Formula & Symmetry & System & Method & Remark & Result & lab value \\
\hline
SnGe & P-6m2 & -2% uniaxial strain along [0001] & HSE06 & - & N(E) within ~0.2 eV of E$_{F}$ 0.019 states/eV per atom & - \\
Hg4SiGe3 & Pmm2 & - & PBEsol & - & N(E) within ~0.2 eV of E$_{F}$ 0.498 states/eV per atom & - \\
TaPd2 & Immm & -2.25% uniaxial strain along [001] & OFR2 & - & N(E) within ~0.2 eV of E$_{F}$ 0.589 states/eV per atom; mean carrier speed at the Fermi energy 5.333 10⁵ m/s; elastic strain energy 6.759 meV atom⁻¹; σ$_{uniaxial}$ (tensile > 0) -6.387 GPa & - \\
intermetallic RuPtAgAl & F-43m, cubic & - & r2SCAN & - & N(E) within ~0.2 eV of E$_{F}$ 0.876 states/eV per atom; mean carrier speed at the Fermi energy 3.699 10⁵ m/s & - \\
Ti$_{2}$InSi (titanium indium silicide) & P4/mmm, tetragonal & - & PBEsol & - & N(E) within ~0.2 eV of E$_{F}$ 0.573 states/eV per atom; Hill shear modulus 48.67 GPa; aggregate Young's modulus Y (VRH) 129.0 GPa; C$_{11}$ 220.5 GPa; C$_{12}$ 68.85 GPa; C$_{13}$ 78.12 GPa & - \\
GeSi$_{2}$C$_{2}$Sn & P3m1, trigonal & under +1.8% shear between [1-100] and [11-20] & r2SCAN+D3(BJ) & - & N(E) within ~0.2 eV of E$_{F}$ 0.123 states/eV per atom; elastic strain energy 1.340 meV atom⁻¹; stress in shear 1.456 GPa & - \\
ordered W$_{0.625}$Mo$_{0.375}$ & Pm, monoclinic & - & PBEsol+SOC & - & N(E) within ~0.2 eV of E$_{F}$ 0.456 states/eV per atom & - \\
WIrO$_{4}$ (tungsten iridium oxide) & Cmmm, orthorhombic & - & TPSS & - & N(E) within ~0.2 eV of E$_{F}$ 0.252 states/eV per atom & - \\
ZrTa2C3 & Immm & - & LDA & - & N(E) within ~0.2 eV of E$_{F}$ 0.287 states/eV per atom & - \\
intermetallic Hf$_{4}$NiZn & Cmmm, orthorhombic & constrained to the Hf$_{4}$PdZn lattice & PBEsol & - & N(E) within ~0.2 eV of E$_{F}$ 0.564 states/eV per atom & - \\
L10 AlMn & - & uniaxial [100] strain of -1% & HISS & - & N(E) within ~0.2 eV of E$_{F}$ 0.317 states/eV per atom; spin polarization near E$_{F}$ -9.55 %; maximum atom-resolved spin moment 4.324 μB & unstrained AlMn (τ, P4/mmm): ordered moment 1.94 μB (for Mn) \\
Zr4C2SSe & P-6m2 & - & HSE03+SOC & - & N(E) within ~0.2 eV of E$_{F}$ 0.184 states/eV per atom & - \\
intermetallic WRh$_{3}$ & I4/mmm, tetragonal & at 5 GPa & r2SCAN & - & N(E) within ~0.2 eV of E$_{F}$ 0.990 states/eV per atom; mean carrier speed at the Fermi energy 3.382 10⁵ m/s & - \\
intermetallic Ti$_{2}$AuAg$_{3}$ & P4mm, tetragonal & constrained to the Sc$_{2}$AuAg$_{3}$ lattice & HSE06 & - & N(E) within ~0.2 eV of E$_{F}$ 0.351 states/eV per atom; spin polarization near E$_{F}$ 8.99 %; maximum atom-resolved spin moment 0.973 μB & - \\
Zr$_{3}$S$_{5}$Te & P3m1, trigonal & uniaxial [11-20] strain of -1.5% & MN12-SX & - & N(E) within ~0.2 eV of E$_{F}$ 0.108 states/eV per atom & - \\
BaLaIr$_{2}$Ge$_{6}$ (barium lanthanum iridium germanide) & Amm2, orthorhombic & - & PBEsol & - & N(E) within ~0.2 eV of E$_{F}$ 0.319 states/eV per atom; Hill shear modulus 55.58 GPa; aggregate Young's modulus Y (VRH) 141.6 GPa; Poisson's ratio from the Hill-averaged bulk and shear moduli 0.273; longitudinal wave speed c$_{L}$ in a polycrystal 4.436 km/s; speed of sound (shear waves, polycrystal) 2.477 km/s & - \\
intermetallic Cd$_{3}$Pt$_{4}$Li & I4/mmm, tetragonal & - & PBEsol & - & N(E) within ~0.2 eV of E$_{F}$ 0.306 states/eV per atom; Hill shear modulus 56.67 GPa; aggregate Young's modulus Y (VRH) 151.6 GPa; C$_{11}$ 207.8 GPa; C$_{12}$ 130.8 GPa; C$_{13}$ 132.0 GPa & - \\
Co$_{2}$HfSi$_{2}$ (cobalt hafnium silicide) & I4/mmm, tetragonal & (110) plane strained biaxially by -1% & r2SCAN & - & N(E) within ~0.2 eV of E$_{F}$ 0.435 states/eV per atom; elastic strain energy 3.757 meV atom⁻¹; mean in-plane stress σ$_{∥}$ (positive = tensile) -4.633 GPa & - \\
intermetallic Pt$_{2}$AgAu$_{5}$ & I4/mmm, tetragonal & uniaxial [110] strain of -3% & PBEsol & - & N(E) within ~0.2 eV of E$_{F}$ 0.428 states/eV per atom; elastic strain energy 1.843 meV atom⁻¹; σ$_{uniaxial}$ (tensile > 0) -1.288 GPa & - \\
TaAl3 & P63/mmc & - & vdW-DF3-opt2 & doubtful & N(E) within ~0.2 eV of E$_{F}$ 0.425 states/eV per atom & - \\
AuBrCl & P2$_{1}$/m, monoclinic & - & vdW-DF-cx & - & N(E) within ~0.2 eV of E$_{F}$ 0.737 states/eV per atom & - \\
CaRhSi$_{5}$ (calcium rhodium silicide) & P4/mmm, tetragonal & - & HSE06 & - & N(E) within ~0.2 eV of E$_{F}$ 0.230 states/eV per atom & - \\
Hf2PdN & R3m & - & LDA & - & N(E) within ~0.2 eV of E$_{F}$ 0.615 states/eV per atom; mean carrier speed at the Fermi energy 3.013 10⁵ m/s & - \\
TiTaAl2 & P2/m & - & OFR2 & - & N(E) within ~0.2 eV of E$_{F}$ 0.857 states/eV per atom; mean carrier speed at the Fermi energy 2.910 10⁵ m/s & - \\